DFT results

| Crystal | Symmetry | Functional | ΔH<sub>mix</sub> relative to Cu<sub>3</sub>TaS<sub>3</sub>Te (R3m) and Cu<sub>3</sub>TaSe<sub>3</sub>Te (R3m) [meV/atom] |
|---|---|---|---|
| Cu<sub>3</sub>TaSeS<sub>2</sub>Te | Cm, monoclinic | optB88-vdW | 0.267 |